Calculated properties

## 1T-PdSe2 (P-3m1), at 1 GPa
optPBE-vdW results
lowest zone-centre optic mode frequency (negative when imaginary): 108.7 cm-1